| formula | symmetry | theory | electron effective mass m* [m₀] |
|---|---|---|---|
| RbAu2SbSe4 | I222 | r2SCAN+rVV10 | 0.77 |
| C₁₅H₁₆N₂ | P1̄ | r2SCAN+rVV10 | 2.20 |
| Cs₃PmP₂O₈ | P3̄m1 | r2SCAN | 0.71 |
| Cs2HfCl2F4 | C2/m | r2SCAN+rVV10 | 3.80 |
| cascandite (CaScSi₃O₉H) | - | r2SCAN | 9.10 |
| (H₃O)Ga(H₅O₂)F₅·2H₂O | Pc | r2SCAN+rVV10 | 0.56 |
| N₂H₈CrF₆ | P3̄m1 | r2SCAN+U+rVV10 | 12.00 |
| C₇H₃ClN₄ | P2₁/c | r2SCAN+rVV10 | 3.60 |
| Nd₄Na₅Ge₄O₁₆F | I4̄ | r2SCAN | 0.48 |
| Ir₂RuBa₄O₁₀ | Cmc2₁ | r2SCAN | 7.00 |
| YTmH₂Br₄ | P6̄m2 | r2SCAN+rVV10 | 1.70 |
| C4H4Mn3O10P2 | P-1 | r2SCAN+U+rVV10 | 4.60 |